PBEsol on HSE06 geometries gives the cadmium–sulfur complex (Cd_Ga–S_N) in wurtzite GaN (charge +1, spin 1/2, about C1 symmetry, nucleus: Ga with 4 N at 1.92 to 1.96 Å, 5.21 Å from the atom with the most spin) (remark: the isotropic part lacks core polarization) an isotropic ⁶⁹Ga hyperfine coupling a of -20.5 MHz and an axial ⁶⁹Ga hyperfine coupling b (A∥ = a + 2b) of 2.53 MHz.